Computed values

formula & case & theory & remark & result \\
\hline
a-Ga-Zn-O (cation ratio Ga:Zn = 5:1) & O atom (bonded to 3 Ga at 1.85 to 1.90 Å), pristine, quenched model 5 & HSE06 on r2SCAN geometries & such values missed their lab check; a learned potential made the glass & nuclear quadrupole coupling constant C_Q of ¹⁷O 4.62 MHz \\
a-In-Zn-O (cation ratio In:Zn = 1:5) & O atom (bonded to 1 In and 3 Zn at 1.96 to 2.24 Å), pristine, quenched model 6 & HSE06 on r2SCAN geometries & such values missed their lab check; a learned potential made the glass & nuclear quadrupole coupling constant C_Q of ¹⁷O 3.64 MHz \\
amorphous-phase InGaZnO4 & O atom (bonded to 2 In and 1 Ga; 3.48 Å from the defect) at an O vacancy with one H 4.1 Å away (charge -1; as H on metal; the missing O was bonded to 2 Ga and 1 Zn; the metals nearest to the vacant site are In at 2.0 Å, In at 2.1 Å, In at 2.4 Å, Ga at 2.8 Å and Ga at 3.5 Å) & HSE06 on r2SCAN geometries & such values missed their lab check; a learned potential made the glass; it may ionize in a larger cell; metals trap two of the electrons, and in HSE06 such forms are almost never as stable as charge +1 & nuclear quadrupole coupling constant C_Q of ¹⁷O 5.27 MHz \\
a-In-Zn-O (cation ratio In:Zn = 2:1) & O atom (neighbours In at 2.09 Å (which has 5 O), In at 2.16 Å (5 O), In at 2.23 Å (5 O), In at 2.25 Å (6 O); 2.48 Å from the defect) at an O vacancy holding one H (charge +1; as H on metal; the missing O was bonded to 3 In and 1 Zn; nearest metals Zn at 2.0 Å, In at 2.1 Å, In at 2.2 Å, In at 2.8 Å and In at 3.5 Å) & HSE06 on r2SCAN geometries & such values missed their lab check; a learned potential made the glass & nuclear quadrupole coupling constant C_Q of ¹⁷O -2.08 MHz; asymmetry parameter η of the electric field gradient tensor 0.43 \\
non-crystalline In–Ga–Zn oxide with [In]:[Ga]:[Zn] = 2:1:1 & O atom (bonded to 2 Ga and 2 Zn at 1.87 to 2.31 Å), pristine, quenched model 8 & HSE06 on r2SCAN geometries & such values missed their lab check; a learned potential made the glass & nuclear quadrupole coupling constant C_Q of ¹⁷O -3.16 MHz \\
non-crystalline In–Ga–Zn oxide with [In]:[Ga]:[Zn] = 1:3:2 & O atom (bonded to 2 In, 1 Ga and 1 Zn; 2.63 Å from the defect) at interstitial H (charge +1; as a hydroxyl; nearest metals Ga at 2.4 Å, In at 2.5 Å, In at 2.5 Å, Zn at 2.7 Å and Ga at 2.9 Å) & HSE06 on r2SCAN geometries & such values missed their lab check; a learned potential made the glass & nuclear quadrupole coupling constant C_Q of ¹⁷O -2.81 MHz \\
a-In-Ga-O (cation ratio In:Ga = 2:1) & O atom (bonded to 4 In; 3.18 Å from the defect) at an O vacancy with one H 2.6 Å away (charge -1; as H on metal; the missing O was bonded to 2 In and 1 Ga; the metals nearest to the vacant site are In at 1.4 Å, In at 1.9 Å, Ga at 2.2 Å, In at 3.4 Å and In at 3.4 Å) & LAK on r2SCAN geometries & such values missed their lab check; a learned potential made the glass; metals trap two of the electrons, and in HSE06 such forms are almost never as stable as charge +1 & nuclear quadrupole coupling constant C_Q of ¹⁷O 1.67 MHz \\
amorphous In-Ga oxide (In:Ga = 1:2) & O atom (bonded to 1 In and 2 Ga; 3.91 Å from the defect) at interstitial H (charge +1; as a hydroxyl; nearest metals Ga at 2.5 Å, Ga at 2.6 Å, Ga at 2.8 Å, Ga at 2.9 Å and In at 3.1 Å) & HSE06 on r2SCAN geometries & such values missed their lab check; a learned potential made the glass; includes a lasting rearrangement of the glass & nuclear quadrupole coupling constant C_Q of ¹⁷O 5.51 MHz \\